Computed values

Compound  Symmetry  Case  Functional  WF [eV]
Cu3NiPt2(100)  C2/m, monoclinic  11.7 Å thin film  GAM  4.67